Simulation summary

SnCdCu2Se3Te (Cm), (010)-plane biaxial strain: -1% by LAK => theoretical smallest direct gap 0.234 eV
InGa2As3 (C2221) by AM05 => theoretical smallest direct gap 0.195 eV